Computed values

When cobalt incorporated on the nickel sublattice in O1-NiO<sub>2</sub> [P-3m1] (1 in every 18 substituted) is calculated with rVV10, the substitution energy E<sub>sub</sub> is -0.5 eV.